Computed values

r²SCAN+rVV10 predicts that the (112) surface plane of PH4Br (space group P4/nmm, no. 129) has a surface energy γ of 0.4 J m⁻².